Calculated properties

Q: What does r²SCAN+U give for Cu2BaO3 [Fddd, orthorhombic]?
A: The enthalpy of formation is -1.5 eV/atom.

Q: What does r²SCAN+rVV10 give for Bi3Ag [P3m1, trigonal]?
A: The enthalpy of formation is 0.0 eV/atom.